DFT results

beta-Ge₃N₄ (space group No. 176)
functional: PBE
remark: doubtful: it includes the strain energy of another functional's geometry
energy of formation: 0.02 eV per atom
experimental value: Ge3N4 (phase not stated): formation enthalpy -0.0933 eV/atom

V₃NbO₈ (space group No. 65), neutral vacancy on the oxygen sublattice (site 2 of 3), 24-atom host supercell
functional: r2SCAN+rVV10
density of states within about 0.4 eV of the Fermi level: 0.296 states/eV per atom
spin polarisation near the Fermi level: 98.53 %
net spin moment of the cell: 10 μB
largest spin moment on one atom: 1.356 μB

FeNi (112̄0) surface (space group No. 166), slab thickness = 6.3 Å
functional: PBE
density of states within about 0.2 eV of the Fermi level: 1.063 states/eV per atom
spin polarisation near the Fermi level: -66.49 %
largest spin moment on one atom: 2.975 μB

ordered Mg₀.₃₇₅Zn₀.₆₂₅O (space group No. 156), lanthanum dopant on a magnesium site (site 1 of 3), 1 of 9 replaced
functional: PBEsol
substitution energy: 0.09 eV

In2NAs (space group P3m1), (11-20) surface, 3.9 Å film
functional: PBEsol
surface energy: 0.32 J/m²

AlGa₃Mg₂O₈ (space group No. 44), neutral vacancy on the magnesium sublattice, 28-atom host supercell
functional: LDA
mean outward shift of the defect site's first shell of neighbours: 0.092 Å
largest shift of a host atom: 0.120 Å

ordered In₀.₅Ga₀.₅Se (space group No. 186)
functional: PBE+D3(BJ)
volume: 26.9 Å³ per atom

In₃As₂Sb (space group No. 6), germanium dopant on an antimony site (site 1 of 2), 1 of 4 replaced
functional: PBE
calculated gap between filled and empty levels: 0.000 eV

YLa₅O₉ (space group No. 156)
functional: PBE
lattice constant a: 3.898 Å
lattice constant c: 18.39 Å

GaInSSe (space group No. 160), two-dimensional structure, 1L
functional: PBE+D3
mean electron mass: 0.17 electron masses

Ag₃Na₂Cl₅ (space group No. 12)
functional: r2SCAN
remark: doubtful: it includes the strain energy of another functional's geometry
energy of formation: -1.21 eV per atom

ordered Ge₁.₅Si₁.₅N₄ (space group No. 6)
functional: r2SCAN
calculated band gap: 3.87 eV

ordered ZnS₀.₅Te₀.₅ (space group No. 115), neutral vacancy on the tellurium sublattice, 32-atom host supercell
functional: PBE
mean outward shift of the defect site's first shell of neighbours: -0.118 Å
largest shift of a host atom: 0.802 Å

Si-II, neutral lattice vacancy, vs. pure elements, 32 atoms/cell
functional: MACE-MPA-0 (machine-learned potential)
defect formation energy: 0.79 eV
experimental value: Si (Fd-3m): vacancy formation energy 3.6 eV (EPR)

delta-TiN (001) surface, slab thickness = 6.3 Å
functional: PBEsol
calculated band gap: 0.00 eV
experimental value: bulk TiN (rock-salt (B1), Fm-3m): band gap 0 eV (a metal, no gap)

PtS2 (space group P-3m1), sheet, 2 layers
functional: PET-MAD-S 1.6+D3(BJ) (machine-learned potential)
cleavage energy: 0.50 J/m²

GaAl2Sb3 (space group P3m1)
functional: PBE+D3(BJ)
calculated widest gap near the Fermi level: 0.571 eV
calculated gap between filled and empty levels: 0.571 eV

SnSi7C8 (space group Pm)
functional: r2SCAN
energy of formation: -0.16 eV per atom

NbSiC₂ (space group No. 186), neutral vacancy on the niobium sublattice, vs. pure elements, 32 atoms/cell
functional: PET-MAD-S 1.6 (machine-learned potential)
defect formation energy: 3.92 eV

Mo₂HfSi₆ (001) surface (space group No. 21), slab thickness = 19.5 Å
functional: PBEsol
density of states within about 0.2 eV of the Fermi level: 0.379 states/eV per atom

HfSiO₄ (100) surface (space group No. 119), slab thickness = 5.6 Å
functional: PBE
electron affinity: 2.66 eV

AlSc₂YN₄ (space group No. 25)
functional: r2SCAN
energy of formation: -1.78 eV per atom

Pt₂BaS₃ (space group No. 92), strontium dopant on a barium site, 1 of 4 replaced
functional: PBE
lattice constant a: 6.864 Å
lattice constant c: 12.35 Å
mean distance from the doped site to its 8 nearest neighbours: 3.412 Å
change in volume per atom: -0.955 %

3R-MoSSe (space group No. 160), two-dimensional structure, 2-layer slab
functional: PBE+D3(BJ)
mean distance to the nearest neighbour: 2.446 Å
height between the outermost atoms: 9.457 Å
mean spacing of the layers: 6.215 Å